Calculations on the europium selenide EuSe (space group Fm3̄m) with GGA-PBE yield a calculated energy band gap of 0.00 eV. Experimentally, it has a band gap of 1.8 eV (NaCl structure, 4f7 to 4f6(5d6s)1 gap).
Calculations on ordered Sn₀.₅Si₀.₅O₂ (space group C222₁) with HSE06@PBE yield a calculated energy band gap of 4.75 eV.